{"formula": "Re_3 cluster on α-cristobalite SiO2(101) (2.4 OSiMe3/nm², 2.4 OH/nm²)", "case": "most stable flat-lying geometry", "xc": "r2SCAN+rVV10", "remark": "may include a change of the surface itself; an atom lies within the surface", "shortest Re-Re bond length in the cluster [Å]": 2.18, "closest contact with a surface H atom [Å]": 1.86, "net Bader charge of the cluster [e]": 0.30, "cluster-projected net spin moment, Hirshfeld scheme [Bohr magnetons]": 0.9, "cluster–support adhesion energy, E_adh (gas-phase cluster fixed in the adsorbed geometry as reference, positive for binding) [eV]": 2.12}
{"formula": "Re_4 on clean distorted-cubic TaN(100)", "case": "most stable flat-lying geometry", "xc": "DFT (PBEsol)", "remark": "a soft, vacancy-free slab, unlike the real crystal", "shortest Re-Re bond length in the cluster [Å]": 2.41, "closest contact with a surface N atom [Å]": 2.00, "net Bader charge of the cluster [e]": -0.19, "cluster-projected net spin moment, Hirshfeld scheme [Bohr magnetons]": 0.0, "cluster–support adhesion energy, E_adh (gas-phase cluster fixed in the adsorbed geometry as reference, positive for binding) [eV]": 11.89}
{"formula": "Re_6/h-BN monolayer", "case": "most stable three-dimensional or standing geometry", "xc": "r2SCAN+rVV10", "shortest Re-Re bond length in the cluster [Å]": 2.42, "closest contact with a surface N atom [Å]": 2.34, "net Bader charge of the cluster [e]": 0.43, "cluster-projected net spin moment, Hirshfeld scheme [Bohr magnetons]": 1.8, "cluster–support adhesion energy, E_adh (gas-phase cluster fixed in the adsorbed geometry as reference, positive for binding) [eV]": 2.16}
{"formula": "6-atom Re cluster on the bare RuAl(110) surface", "case": "most stable three-dimensional or standing geometry", "xc": "DFT (PBEsol)", "shortest Re-Re bond length in the cluster [Å]": 2.41, "closest contact with a surface Ru atom [Å]": 2.30, "net Bader charge of the cluster [e]": -1.21, "cluster-projected net spin moment, Hirshfeld scheme [Bohr magnetons]": 0.0, "cluster–support adhesion energy, E_adh (gas-phase cluster fixed in the adsorbed geometry as reference, positive for binding) [eV]": 20.33}
{"formula": "a 3-atom Re cluster on β-Si3N4(10-10) with 4.5 NH2 and 4.5 NH per nm²", "case": "lowest heaped or upright form", "xc": "r2SCAN+rVV10", "remark": "may include a change of the surface itself", "shortest Re-Re bond length in the cluster [Å]": 2.21, "closest contact with a surface N atom [Å]": 2.17, "net Bader charge of the cluster [e]": 0.01, "cluster-projected net spin moment, Hirshfeld scheme [Bohr magnetons]": 1.0, "cluster–support adhesion energy, E_adh (gas-phase cluster fixed in the adsorbed geometry as reference, positive for binding) [eV]": 3.77}